First-principles data

When Sm₂Bi₄O₉ in P2₁2₁2 (element: O, temperature: 1200, vacancies: 2) is calculated with PET-OMat corrected by r2SCAN, by classical dynamics, the log₁₀ D*(O) (value or upper bound, 1200 K, 2% O vacancies, MD with a DFT-corrected MLIP) is -5.27 cm²/s, the base-10 logarithm of the partial ionic conductivity of oxygen at 1200 K with 2% of O sites unoccupied (value or upper bound) is 0.20 log₁₀ of S/cm and the E_a for O diffusion (2% O-site vacancies, DFT-corrected MLIP-MD) is 0.49 eV.